Simulation summary

With DFT (r2SCAN), we obtain for cubic Al4 La1 Tb1 (space group F-43m) a cell volume per atom of 21 Å^3/atom.
Calculations on orthorhombic Al3 Au1 Ru2 (space group Cmmm) with DFT (r2SCAN) yield a cell volume per atom of 14 Å^3/atom.
Calculations on hexagonal H1 La1 Pt1 (space group P-6m2) with r2SCAN+rVV10 yield a cell volume per atom of 19 Å^3/atom.
With DFT (r2SCAN), we obtain for tetragonal B2 C1 La1 Rh2 (space group I4/mmm) a cell volume per atom of 13 Å^3/atom.